Simulation summary

r2SCAN gives tetragonal PdRh<sub>2</sub>Ti (space group P4/mmm) an Im ε<sub>inter</sub> at ħω = 0.5 eV of 24, an Im ε<sub>inter</sub> at ħω = 0.75 eV of 46, an Im ε<sub>inter</sub> at ħω = 1 eV of 35, an Im ε<sub>inter</sub> at ħω = 1.25 eV of 33, an Im ε<sub>inter</sub> at ħω = 1.5 eV of 42 and an Im ε<sub>inter</sub> at ħω = 2 eV of 45.
HSE06 gives MnIn3O6 (space group R-3) a theoretical band-gap energy of 1.27 eV.
r2SCAN predicts that hexagonal Ni<sub>2</sub>Pt<sub>3</sub>Y (space group P6/mmm) has a volume of 16.2 Å³ per atom.
r2SCAN predicts that monoclinic Ga<sub>2</sub>Pd<sub>8</sub>Zr (space group C2/m) has an Im ε<sub>inter</sub> at ħω = 0.5 eV of 87, an Im ε<sub>inter</sub> at ħω = 0.75 eV of 54, an Im ε<sub>inter</sub> at ħω = 1 eV of 41, an Im ε<sub>inter</sub> at ħω = 1.25 eV of 30, an Im ε<sub>inter</sub> at ħω = 1.5 eV of 23 and an Im ε<sub>inter</sub> at ħω = 2 eV of 21.
r2SCAN predicts that orthorhombic Ag<sub>4</sub>Ca<sub>2</sub>Mg<sub>5</sub> (space group Fmmm) has a reflectivity for light of wavelength 450 nm of 70 %, a reflectivity for light of wavelength 550 nm of 75 %, a reflectivity for light of wavelength 633 nm of 78 % and a reflectivity for light of wavelength 650 nm of 78 %.
r2SCAN predicts that triclinic BiCl<sub>14</sub>Rb (space group P1) has a r2SCAN band gap without spin-orbit coupling of 2.68 eV.
HSE06 predicts that monoclinic F<sub>7</sub>NbRb<sub>3</sub> (space group Cm) has a theoretical band-gap energy of 2.19 eV.
r2SCAN gives monoclinic BBiCaF<sub>10</sub> (space group P2<sub>1</sub>/c) an elastic modulus c<sub>44</sub> of 26.7 GPa, an elastic modulus c<sub>55</sub> of 9.6 GPa, an elastic modulus c<sub>66</sub> of 16.3 GPa, an elastic modulus c<sub>15</sub> of 4.1 GPa, an elastic modulus c<sub>25</sub> of -0.7 GPa and an elastic modulus c<sub>35</sub> of 6.7 GPa.